clean Ni(111), ordered monolayer of the alkyne C20H38 (R-C≡CH → RCC* + ½ H2, R = octadecyl), packing density 4.81 molecules/nm², 1 per supercell by rev-vdW-DF2 (remark: this kind of calculation missed its lab check; such tilts were far too large) -> angle between the chain axis and the surface normal 34 degrees
an extra Ag atom in amorphous Si3N4, charge -1, Fermi level at mid-gap, mean over cells' lowest sites by PBEsol on r²SCAN geometries (remark: not checked against measurements; a learned potential made the glass; the guest binds to a flaw of the glass in some cells) -> solution energy with respect to elemental bulk Ag 1.82 eV, solution energy relative to a free silver atom -1.26 eV
cubic Si (Fd-3m), Nb_Si at the 90° Shockley partial, Burgers vector 1/6⟨112⟩, line along ⟨110⟩, glide plane (111), core structure: glide set, with the double-period reconstruction, one defect per 15.4 Å of line by r²SCAN (remark: this method missed its lab check) -> dislocation binding energy for a Fermi level 0.07 eV above the valence band maximum, positive if attractive 1.26 eV, dislocation binding energy for a Fermi level 0.59 eV above the valence band maximum, positive if attractive 1.27 eV
HCOOH* → COOH* + H* on Ir(111) precovered with 1.9 hfac nm⁻², 1.61 nm² cell, hfac: hexafluoroacetylacetonate by harmonic transition-state theory on rev-vdW-DF2 (remark: this method missed its lab check on clean surfaces' barriers) -> log₁₀ of the forward rate constant k_f (s⁻¹) at 200 °C 5.5, log₁₀ of the forward rate constant k_f (s⁻¹) at 300 °C 6.7, log₁₀ of the forward rate constant k_f (s⁻¹) at 400 °C 7.5, log10 of the reverse rate constant in s⁻¹ at 300 °C, per site at unit coverages 2.3
orthorhombic Pca2₁ ZrO2, (101) film, biaxial strain ε = +1%, uniform switching, tetragonal pathway by r²SCAN+rVV10 -> average displacement of the anions with respect to the cations 0.556 Å, effective anion charge averaged over the switching path -1.96 e
sinoite (Si2N2O), pair made of a N antisite on the O site and a N antisite on the O site (N_O–N_O), lowest-energy configuration for each charge state by HSE (remark: not checked against measurements) -> ε(+/2+) − E_v 0.21 eV, dε(+2/+1)/dP, referenced to the VBM -7 meV/GPa, pressure derivative of the (+2/+1) level depth below the conduction-band minimum 65 meV/GPa
hexagonal TiB2 (P6/mmm), interstitial Rh (Rh_i) diffusion by optB86b-vdW on r²SCAN geometries (remark: not checked against measurements; may not be converged with the cell's size) -> solution energy at the highest saddle point, relative to bulk Rh 10.24 eV
amorphous In2O3, O atom (bonded to 3 In; 2.80 Å from the defect) at interstitial H (charge -1; as a hydroxyl; nearest metals In at 2.6 Å, In at 2.7 Å, In at 2.9 Å, In at 3.2 Å and In at 3.2 Å) by r²SCAN (remark: not checked against measurements; a learned potential made the glass; metals trap two of the electrons, and in HSE06 such forms are almost never as stable as charge +1; includes a lasting rearrangement of the glass; without the cell's charged background, about 0.2 eV higher per unit of positive charge; with the core hole its sign may differ) -> initial-state contribution to the O 1s binding energy shift from the average over O atoms in the defect-free film -0.04 eV, O 1s binding energy shift without final-state effects, relative to the same atom in the absence of the defect 0.17 eV
non-crystalline InGaZnO4 formed by cooling at 270 kelvin per picosecond, Ga atom (neighbours O at 1.86, 1.86, 1.88, 2.09 and 2.14 Å; nearest metal Ga at 3.22 Å; 6.81 Å from the defect) at an O vacancy holding one H (charge 0; as H on metal; the missing O was bonded to 1 In and 2 Ga; nearest metals Ga at 1.7 Å, Ga at 1.7 Å, Zn at 2.9 Å, In at 3.4 Å and Zn at 3.5 Å) by HSE06 on r²SCAN geometries (remark: not checked against measurements; a learned potential made the glass; this method's Ga and In couplings were 30 to 70% too small in two measured radicals; the isotropic part lacks core polarization; this form is never the stable one in HSE06) -> isotropic hyperfine parameter for ⁶⁹Ga 48.6 MHz, principal ⁶⁹Ga hyperfine coupling constant of smallest magnitude 46.5 MHz, principal ⁶⁹Ga HFCC (middle in magnitude) 46.6 MHz, largest-magnitude ⁶⁹Ga A-tensor principal component 52.6 MHz
MgO (100) surface, no adsorbates, reaction MgCl2(N2H4)* + 2 H* (on O) → Mg vacancy holding 2 H + MgCl2(N2H4)(g) at a top Mg atom (originally bonded to 5 O), 1.41 nm^2 surface supercell by ωB97M-V//r²SCAN+rVV10 (remark: not checked against measurements; a state may be metastable) -> desorption energy of the etching product 3.14 eV
gaseous Mg(SH)2, name: bis(sulfanyl)magnesium by binary-encounter-Bethe (BEB) theory on G0W0 levels//ωB97X-D3(BJ) (remark: not checked against measurements) -> total ionization cross section at an incident electron energy of 70 eV 11.6 Å², total ionization cross section at an incident electron energy of 100 eV 10.6 Å², total ionization cross section at an incident electron energy of 200 eV 7.71 Å², total ionization cross section at an incident electron energy of 500 eV 4.22 Å², total ionization cross section at an incident electron energy of 1000 eV 2.48 Å²
cubic GaSb (F-43m), uniaxial strain ε_zz, z ⊥ (100), ε_xx = ε_yy = ε_xy = 0 by RPBE -> σ_true at 1.2% tensile strain 0.78 GPa, σ_true at 3% tensile strain 1.91 GPa, σ_true at 6% tensile strain 3.66 GPa, σ_true at 9% tensile strain 5.18 GPa, σ_true at 12% tensile strain 6.49 GPa, σ_true at 15% tensile strain 7.60 GPa
CF2 adsorbate on an InP(100)-(2×2) slab ending in P dimers that each hold one H atom, coverage 0.72 × 10¹⁴ cm⁻², molecular state by ωB97M-V//r²SCAN+rVV10 (remark: not checked against measurements; at best metastable, as a reacted form is lower in r2SCAN+rVV10; a bond of the surface opens) -> E_slab+ads − E_slab − E_ads,free -1.36 eV
m-HfO2, pair made of Si replacing Hf and Al replacing Hf (Si_Hf–Al_Hf), charge 0, spin 1/2, about C1 symmetry, nucleus: Hf with 7 O at 2.02 to 2.29 Å, 2.15 Å from the atom with the most spin by DD-PBE0 on HSE06 geometries (remark: a lower, rearranged state exists; the isotropic part lacks core polarization) -> Hf-177 isotropic HFCC -10.8 MHz, ¹⁷⁷Hf anisotropic hyperfine parameter b (A∥ = a + 2b) 1.28 MHz
wurtzite GaN (P63mc), Cu on Ga's site, charge -2, atom: Ga with 4 N at 1.88 to 1.98 Å, 3.2 Å from the defect by HSE06 ΔSCF on r²SCAN geometries (remark: such values missed their lab check, which had only other elements) -> change in gallium 2p binding energy from its perfect-crystal value -1.00 eV
3C-SiC (F-43m), pair made of a C vacancy and Al replacing Si (V_C–Al_Si), 3C polytype, charge 0, spin 1/2, about Cs symmetry, nucleus: Si with 4 C at 1.87 to 1.89 Å, 3.02 Å from the atom with the most spin, mean of 2 alike by r²SCAN on HSE06 geometries -> spin density integrated over the atom's Voronoi cell 0.016 electrons
initial complex formed between MoOCl3F and HF in the gas phase before protolytic cleavage to MoOCl2F2 and HCl, singlet spin state by ωB97X-D3(BJ) -> entropy difference ΔS vs. free reactants (298 K, 1 bar) -120.5 J/(mol K), total Hirshfeld charge of the reactant 1 fragment -0.08 e
PtSe2/CuBiP2Se6 heterostructure (monolayer on polar monolayer), commensurate √3×√3/1×1 stack, 30° relative rotation, matching strain applied to the polar layer, its dipole moment directed towards PtSe2, which faces its copper side by HSE06-D3(BJ) on r²SCAN+rVV10 geometries (remark: not checked against measurements) -> step in the planar-averaged electrostatic potential, upper vacuum minus lower 0.156 V
organosilicate glass (SiCOH) with one methyl group to three Si (modelled as Si30C10O55H30), reaction Si-CH3 + H2S → Si-SH + CH4 of one molecule with one Si-CH3 bond, at one 1.84 Å bond picked for a low product, with the attacked Si bonded to 3 O and 1 C, and the leaving C to 3 H and 1 Si at angles of 110°, 111° and 112° to the bond, before the molecule comes by r²SCAN+rVV10 (remark: the glass is a bond-switching model) -> Bader charge on Si at the site of attack 3.15 e, partial charge (Bader) on the leaving C -0.78 e
a Ga vacancy near the interface of SiO2 on the polar faces of Al0.25Ga0.75N, 5.8 Å into the Al0.25Ga0.75N from interface 1, the metal face, (0001), of Al0.25Ga0.75N against SiO2, at a site bonded to 4 N by HISS (remark: one site in one model; a metastable level in HSE06; the defect moves or rebonds away from this site; not converged with the cell's size; a broken-symmetry spin state; the same calculation in HSE06 missed its lab check) -> (+2/+1) charge transition level above the VBM of Al0.25Ga0.75N 1.26 eV
step SiH2Cl2* → SiH2Cl* + Cl* on O-precovered CsCl-type RuSi(110) (Ru/Si termination, 12.3 O nm⁻²), cell cross-section 0.97 nm^2 by r²SCAN+rVV10//rev-vdW-DF2 (remark: the same calculation in rev-vdW-DF2 missed its lab check on clean surfaces' barriers; the surface itself rearranges; it may split as it lands; the layer has a lower arrangement that the search missed; the layer rearranges into a higher form than its reference, and a lower one may exist; the search may have missed a lower arrangement of the layer; may include a further rebuilding of the surface; only an estimate, as no saddle converged) -> activation energy from the adsorbed reactant 1.95 eV
alpha-quartz SiO2, pair made of an O vacancy and C replacing Si (V_O–C_Si), total magnetic moment 0 μB for q = +2 and 1 μB for q = +1, metastable configuration at q = +1 by DD-r²SCAN (remark: one charge is never the lowest (negative U); an unsure charge correction; such values missed their lab check) -> emission FWHM at 0 K for electron capture in charge state +2 0.55 eV, photoluminescence linewidth at 0 K for recombination of a valence-band hole with the defect in charge state +1 1.00 eV
SiIN(C(CH3)(NCH(CH3)2))(CH(CH3)2) adsorbed on Ni/Si-terminated NiSi(010) (axes b < a < c) by rev-vdW-DF2 -> shortest interfacial N–Si bond, adsorbate N to surface Si 1.84 Å, minimum Si-Si bond length between adsorbate and surface 2.35 Å, shortest interfacial I–Ni bond, adsorbate I to surface Ni 2.81 Å, maximum C-C bond length within the adsorbate 1.53 Å, max. C-N bond length (adsorbate) 1.50 Å, N–Si bond distance in the adsorbate 1.89 Å
antipolar orthorhombic (Pbca) HfO2 with Nd on 6.25% of the cation sites and compensating vacancies on 1.56% of the O sites, clamped to the polar phase's (111) plane at +2% biaxial strain, in its own lowest orientation, one quasi-random Hf30Nd2O63 cell by DFT-LDA (remark: not checked against measurements) -> shortest edge length of the pseudo-cubic unit cell 5.046 Å, intermediate axis length of the pseudocubic unit cell 5.056 Å, pseudocubic long-axis length 5.232 Å
bare bixbyite Y2O3(111) slab, etch step *Y + *OH + HBr(g) → *Y-Br + H2O(g) (HBr turning OH into H2O; once the site has reacted with 1 HBr), supercell cross-section 1.94 nm² by r²SCAN+rVV10 (remark: charges from the smooth valence density) -> Bader charge of the reacting O atom at the transition state -1.37 e, Bader charge of the reacting Br atom at the transition state -0.46 e, Bader charge of the reacting H atom at the transition state 0.35 e
H interstitial in amorphous In-Sn-Zn-O (In:Sn:Zn = 3:1:2), H attached to Zn (1.67 Å) and a second Zn (1.72 Å), 2.47 Å from the closest O, charge state q = -1 by r²SCAN (remark: a learned potential made the glass; this method's wavenumbers just missed their lab check) -> top harmonic frequency among the H vibrations 1595 cm-1, Bader charge of H -0.46 e
Ni interstitial in a-La2O3, q = +1, midgap Fermi level, mean over the most stable site in each supercell by DD-PBE0 on r²SCAN geometries (remark: not checked against measurements; a learned potential made the glass; the glass settled further in some cells) -> solution energy relative to a free nickel atom -3.69 eV
rocksalt MgO with 6 Mg replaced by Be in a supercell of 16 formula units, one special quasirandom structure, stress-free, space group P1 by HSE06 on r²SCAN+rVV10 geometries (remark: not checked against measurements; the rock-salt cell is probably only metastable; the rock-salt cell is far from its ideal form) -> theoretical E_gap 5.42 eV
NH adsorbed on Al/Cu-terminated η2-CuAl (001) (b < c < a axis convention) by r²SCAN+rVV10//rev-vdW-DF2 (remark: the same calculation in rev-vdW-DF2 missed its lab check) -> formation energy referenced to gas-phase NH3 and H2 -0.17 eV
bare (0001) surface of α-Al2O3, surface O atom (bonded to 5 Al; 2.2 Å below the adsorbate-free surface's top heavy atom) beside the adsorbed product of the step CCTBA → CO* + C11H10Co2O5* (CCTBA dissociates at its Co-C bond), adsorbed at a surface density of 0.73 × 10¹⁴ per cm² by r²SCAN on r²SCAN+rVV10 geometries (remark: the product may have lower forms) -> Bader charge on O in the ground state -1.70 e, QTAIM charge of O in the presence of the core hole, including the hole's charge -0.99 e
wurtzite GaN with 8.33% Ca and 8.33% Sn on the cation sublattice, zero external stress, single Ga40Ca4Sn4N48 SQS cell, concerted ferroelectric switching via layered hexagonal geometry by r²SCAN+rVV10 (remark: this method missed its lab check; real films switch at far lower fields) -> intrinsic coercive field for forward switching, from the steepest slope of the energy path 35.9 MV/cm, intrinsic coercive field from max. dE/dP along the path, backward switching 33.9 MV/cm
gallium zinc oxide (amorphous, 1 Ga per 2 Zn), O vacancy holding one H (charge 0; as H on metal; the missing O was bonded to 4 Zn; nearest metals Zn at 1.5 Å, Zn at 1.6 Å, Zn at 1.8 Å, Zn at 2.4 Å and Zn at 3.5 Å) by HSE (remark: not checked against measurements; a learned potential made the glass) -> energy with respect to the mean of the two adjacent charge states (positive means this state is never stable) 0.89 eV